First-principles data

Compound, Space group, Theory, Remark, Net magnetic moment [μB/atom], experiment
triclinic RhV4S8, "P-1, no. 2", r²SCAN, -, 0.00, -
tetragonal Mn8TaSi7N16, "I-4, no. 82", r²SCAN, -, 0.03, -
Mn3Si2O(PO4)6, R-3c, r2SCAN+U, -, 0.00, -
trigonal B24SbAs23, "P31m, no. 157", r2SCAN+rVV10, -, 0.00, -
orthorhombic NiPt3Si, "Pmma, no. 51", r²SCAN, the magnetic order is undecided, 0.06, -
tetragonal VW12Pb, "I4/mmm, no. 139", r²SCAN, the magnetic order is undecided, 0.10, -
orthorhombic SrGeN2, "Pbca, no. 61", r²SCAN, -, 0.00, -
hexagonal LiIn2N2, "P63/mmc, no. 194", r²SCAN, -, 0.00, -
GaAs, Pnma, vdW-DF3-opt2, -, 0.00, -
Be5TiN4, P63/mmc, r²SCAN, -, 0.00, -
tetragonal AgHg2GaS4, "I-42m, no. 121", r²SCAN, -, 0.00, -
tetragonal Ni(BF4)F, "I-4, no. 82", r2SCAN+U, the magnetic order is undecided, 0.29, -
orthorhombic LiInSiO4, "Pnma, no. 62", HSE06, -, 0.00, -
trigonal Cu2ReCl6, "P-3, no. 147", r²SCAN, -, 0.00, -
Fe5V(PO4)6, R3, r2SCAN+U, -, 0.14, -
Y6ThSe8, Fm-3m, r²SCAN, -, 0.00, -
orthorhombic Al2HfO5, "Cmcm, no. 63", HSE06, -, 0.00, -
orthorhombic CsWNSe2, "Pbcm, no. 57", r2SCAN+rVV10, -, 0.00, -
Sb2TeSe2, Pnma, r2SCAN+rVV10, -, 0.00, -
cubic Zr3Ni6Be2, "Im-3m, no. 229", r²SCAN, -, 0.00, -
tetragonal Cs6W2O9, "I4/m, no. 87", r²SCAN, -, 0.00, -
tetragonal NaGdOs3Si3, "P4/nmm, no. 129", r²SCAN, the magnetic order is undecided, 0.88, -
tetragonal Sr5Mn5O13, "P4/m, no. 83", r2SCAN+U, -, 0.00, -
triclinic La2IrTa3O12, "P-1, no. 2", r2SCANh, -, 0.00, -
TbP, Fm-3m, r²SCAN, 4f moments left out, 0.00, -
hexagonal KCo2Al9, "P6/mmm, no. 191", PBEsol, -, 0.00, -
rhombohedral Lu2CTe, "R-3m, no. 166", r²SCAN, -, 0.00, -
MnB2, Pnma, r²SCAN, -, 0.32, "MnB2 (AlB2 type, P6/mmm): saturation moment per atom = 0.0633 μB"
Li3In3SiTe4Se4, P-4, r2SCAN+rVV10, -, 0.00, -
triclinic GdBi31O16Se32, "P1, no. 1", r2SCAN+rVV10, the magnetic order is undecided, 0.09, -
Ca3LaFe8As8, P4/mmm, r²SCAN, -, 0.00, -
orthorhombic Ac3AlTe6, "P21212, no. 18", r²SCAN, -, 0.00, -